First-principles data

amorphous indium-zinc oxide (1:5 In:Zn), O atom (of a hydroxyl; neighbours Zn at 1.99 Å (which has 4 O), Zn at 2.15 Å (4 O), Zn at 2.18 Å (5 O); H at 0.997 Å; 1.0 Å from the defect) at interstitial H (charge +1; as a hydroxyl; nearest metals Zn at 2.2 Å, Zn at 2.4 Å, Zn at 2.6 Å, Zn at 2.7 Å and In at 2.8 Å), convolved with a 1 eV broadening function, energies calibrated on the observed peak of ZnO by r2SCAN with half a core hole (remark: not checked against measurements; a learned potential made the glass) → maximum cross-section σ_max of the 1st of 2 O K-edge absorption peaks 1.19 Mb, O K-edge absorption cross section at the 2nd of 2 peaks 1.28 Mb